First-principles data

Br8SnSr2 [C2/m] | LDA | calculated min. direct gap 0.851 eV
C2N2Te3 [Pnma], at 1 GPa | DD-RSH-CAM | calculated min. direct gap 2.742 eV
GeSi5 [P2/c], +2% biaxial strain in the (001) plane | TPSSh | calculated min. direct gap 0.783 eV
cubic Na3SbSe4, at 4.5 GPa | HSE06@PBE | calculated min. direct gap 1.573 eV